Simulation summary

Q: What does PET-MAD-S 1.6+D3(BJ) (machine-learned potential) give for ordered Rb0.5K0.5O (C2/c) ([001] axis strained by +2.25%, remaining dimensions unchanged) (remark: without LO-TO splitting)?
A: The top optical phonon is 871 cm⁻¹.

Q: What does BEEF-vdW give for ZnAgRbS2 (C2/c) (remark: without LO-TO splitting)?
A: The top optical phonon is 304 cm⁻¹.

Q: What does HSE12s+SOC give for L10 PtV (under biaxial strain of -2% in the (001) plane) (remark: without LO-TO splitting)?
A: The top optical phonon is 254 cm⁻¹.

Q: What does PET-MAD-S 1.6 (machine-learned potential) give for NbRuAs (F-43m) (remark: without LO-TO splitting)?
A: The top optical phonon is 239 cm⁻¹.